At the r²SCAN+rVV10 level, a surface Hf atom (bonded to 6 O, and to N of the adsorbate; 3.1 Å below the adsorbate-free surface's top heavy atom; one of 2 alike) beside intact adsorbed NH on amorphous HfO2 with 6.7 OH per nm² (coverage 0.84 per nm²) (remark: one small patch, and a learned potential made the glass; a bond of the surface opens) shows a shortest Hf-O bond distance of 2.05 Å, a length of the longest hafnium–oxygen bond of 2.23 Å and a Hf–N(ads) bond length of 2.21 Å.
At the PW6B95-D3(BJ)//ωB97X-D3(BJ) level, MoCl5 + Al(N(CH3)2)3 → Mo(N(CH3)2)Cl4 + Al(N(CH3)2)2Cl (ligand exchange, gas phase) (remark: not checked against measurements) shows a ΔrH(298 K) of -119.3 kJ mol⁻¹.
According to ωB97M-V/SMD//B3LYP-D4, the third saddle point along the aqueous acidic hydrolysis path of the Si-O bond of Si(OH)F2-OSiH3 (cluster model for SiO2) with H3O⁺ (2 further explicit waters, etchant at 1 mol/L, associative path; at this point: H transfer) has a Wiberg index of the scissile Si–O bond to the leaving group of 0.44, an intrinsic atomic orbital (IAO) charge on the Si center of 2.01 e and a net atomic charge of the leaving O from IAO population analysis of -0.86 e.
According to HSE06 hybrid DFT, a complex of a N monovacancy and Hf at the Al position in AlN (aluminum nitride) (charge +1, spin 1/2, about Cs symmetry, nucleus: Hf with 4 N at 2.04 to 2.88 Å, part of the defect and with the most spin) (remark: hardly checked against measurements for such a metal; the orbital term is left out, and may be large; the isotropic part lacks core polarization) has an isotropic component of the ¹⁷⁷Hf hyperfine tensor of 29.4 MHz and a ¹⁷⁷Hf anisotropic hyperfine parameter b (A∥ = a + 2b) of 27.4 MHz.
At the LAK on r²SCAN geometries level, a Ga atom (bonded to 4 O at 1.85 to 1.95 Å) in amorphous In-Ga-Zn oxide (In:Ga:Zn = 2:3:1) (defect-free, quenched sample 7) (remark: such values missed their lab check; a learned potential made the glass) shows a C_Q(⁷¹Ga) of -25.8 MHz.
According to RPBE on r²SCAN geometries, the recoil ejection of O from the surface of initially bare TiN(100) with 1.4 O_N substitutions per nm² (PKA: O with 5 O–Ti bonds to the surface, depth from topmost atom: 0.14 Å, direction: outward normal, cell: 0.71 nm², temperature: 0 K) (remark: not checked against measurements) has an energy cost of removing a neutral oxygen atom with all atomic positions fixed of 7.25 eV.
According to harmonic transition-state theory on RPBE//rev-vdW-DF2, the reaction Rh(EtCp)(chd)* → Rh(cyclo[C(CHCH3)CHCHCHCH])(chd)* + H* on Rh(211) precovered with 7.9 NH per nm² (1.78 nm² cell, chd: 1,3-cyclohexadiene) (remark: may be too fast, as any rise to the separated fragments isn't counted) has a log10(sr) at 300 °C, with sr the reactive sticking coefficient without blocking by the layer of -21.1.
At the r²SCAN+rVV10 level, the band of the up-and-down vibration of H bonded to three W (mixed with the in-plane vibration of H bonded to three W; one mode per cell) at the reacting site after the step aniline → NHPh* + H* (aniline dissociates at a bond to H) on clean W(110) (computational cell 1.1 nm² in area) (remark: such values missed their lab check in r2SCAN+rVV10; the product may have lower forms) shows a harmonic wavenumber of 1391 cm-1 and a harmonic wavenumber with deuterium substituted for hydrogen of 984 cm-1.